{"formula": "protactinium zinc arsenide (Pa2ZnAs4)", "sg": "I-42d", "xc": "HSE06 hybrid DFT", "theoretical bandgap [eV]": 0.39}
{"formula": "cesium cadmium arsenide (CsCdAs)", "sg": "P6_3/mmc", "xc": "HSE06 hybrid DFT", "theoretical bandgap [eV]": 0.47}